Simulation summary

Within r2SCAN, AlGaBi2S4 (C2/m) (remark: doubtful: it includes the strain energy of another functional's geometry) is found to have a formation energy of -0.69 eV/atom.
Os₂W₃MoTe₈ (P1, No. 1) was studied in PBEsol, where its formation energy equals -0.14 eV/atom.
Cu₅Pd₅B₂ (F-43m, No. 216) was studied in PBEsol, where its formation energy equals -0.18 eV/atom.
Within r2SCAN, CuCs₅Sb₂ (R-3m, No. 166) is found to have a formation energy of -0.49 eV/atom.
Within HSE06, Ag₃Rh₂Mg₄ (P-3m1, No. 164) (remark: doubtful: it includes the strain energy of another functional's geometry) is found to have a formation energy of -0.37 eV/atom.
Ca3Pt4Ga2 (C2/m) was studied in HSE06 (remark: doubtful: it includes the strain energy of another functional's geometry), where its formation energy equals -0.98 eV/atom.
Within r2SCAN, HgRb (P-1, No. 2) is found to have a formation energy of -0.25 eV/atom.
VMoCu10 (C2/m) was studied in LDA (remark: doubtful: it includes the strain energy of another functional's geometry), where its formation energy equals 0.24 eV/atom.
HfTi3In2Al2 (I4mm) was studied in PET-OMAD-S (machine-learned potential), where its formation energy equals -0.31 eV/atom.
HfTiSi (P-62m) was studied in HSE06 (remark: doubtful: it includes the strain energy of another functional's geometry), where its formation energy equals -0.83 eV/atom.
Mo₂Nb₂O₁₁ (R-3m, No. 166) was studied in rVV10, where its formation energy equals -2.45 eV/atom.
Nb₄Pb₂SrBa₂O₁₅ (P3m1, No. 156) was studied in HSE06, where its formation energy equals -2.70 eV/atom.